First-principles data

TASK gives a vacant Si site near the interface between a pseudomorphic Si<sub>0.75</sub>Ge<sub>0.25</sub> layer and its Si(001) substrate (4.8 Å deep in Si<sub>0.75</sub>Ge<sub>0.25</sub>, measured from interface 1, 4-fold coordinated by Si) (remark: one site in one model; one charge is only metastable; the defect moves or rebonds away from this site; the same calculation in HSE06 missed its lab check) a defect transition level (+2/+1) above E<sub>V</sub> of Si<sub>0.75</sub>Ge<sub>0.25</sub> of -0.29 eV.